Calculated properties

r²SCAN+rVV10//rev-vdW-DF2 gives SiH3Cl adsorbate on CoSi2(111) (Si termination) precovered with diisopropylacetamidinate at 1.3 nm⁻² (1.49 nm² cell, iPr-amd: N,N'-diisopropylacetamidinate) (remark: the same calculation in rev-vdW-DF2 missed its lab check on clean surfaces; the clean surface's cell may differ in width) a shift in adsorption energy vs. the clean surface (positive if weaker) of -0.10 eV.
PBE0-D3(BJ)//ωB97X-D3(BJ) predicts that the gas-phase dissociative ionization e⁻ + BMe3(OMe2) → BMe3 + Me2O⁺ + 2 e⁻ (remark: not checked against measurements) has a thermochemical onset at 0 K of 9.71 eV.